CaMn2Ga9 [P6/mmm] | r2SCAN meta-GGA | reflectance (450 nm): 62 % | reflectance (550 nm): 56 % | reflectance (633 nm): 60 % | reflectance (650 nm): 59 %
Pd6GaSe2 [I4mm] | r2SCAN meta-GGA | reflectance (450 nm): 61 % | reflectance (550 nm): 64 % | reflectance (633 nm): 65 % | reflectance (650 nm): 65 %
Mg3Ag4In [R-3m] | r2SCAN meta-GGA | reflectance (450 nm): 77 % | reflectance (550 nm): 67 % | reflectance (633 nm): 62 % | reflectance (650 nm): 62 %
MgAg2In [P6_3/mmc] | r2SCAN meta-GGA | reflectance (450 nm): 67 % | reflectance (550 nm): 64 % | reflectance (633 nm): 59 % | reflectance (650 nm): 58 %